First-principles data

Q: What does r2SCAN give for In7ReB8O24 [P-1] (remark: the magnetic order is undecided)?
A: The magnetic moment is 0.05 μB per atom.

Q: What does r2SCAN give for ReWLaBaN6 [R3]?
A: The formation energy is -0.81 eV per atom.

Task: estimate the r2SCAN+rVV10 result for La2Sr2As3 [R-3m].
Answer: volume 34.4 Å³ per atom

Task: estimate the r2SCAN result for ZrTaOs2 [Fm-3m].
Answer: density 16.29 g/cm³, energy above competing phases 78 meV/atom, cohesive energy 7.90 eV/atom and states at Fermi level 0.77 per eV per atom

Q: What does HSE06 give for Cs3VO5 [Cm]?
A: The calculated least direct gap is 4.52 eV and the calculated band gap with spin-orbit coupling is 4.42 eV.

Q: What does r2SCAN+rVV10 give for interstitial Ag in Mg4In4SiTe12 [P3] (remark: may include the filling of a band)?
A: The binding energy of one added Ag atom is -0.91 eV.

Task: estimate the r2SCAN result for an InCu5Si2Se8(110) slab [P1] (remark: may be polar).
Answer: surface energy 0.44 J/m²

Q: What does r2SCAN+rVV10 give for GeSi8 [P2_1]?
A: The shear modulus is 60 GPa and the Young's modulus is 148 GPa.

Q: What does r2SCAN give for Th7Ge2S6 [Fm-3m]?
A: The shear modulus is 46 GPa and the Young's modulus is 118 GPa.

Q: What does r2SCAN give for double perovskite TiNiLa2O6?
A: The formation energy is -3.21 eV per atom.

Q: What does r2SCAN+rVV10 give for a Bi3Sr3Ba4KTe3(20-1) slab [P2_1/m]?
A: The surface energy is 0.51 J/m².

Task: estimate the r2SCAN result for a TiRbO3(20-1) slab [C2/m] (remark: may be polar).
Answer: surface energy 0.69 J/m²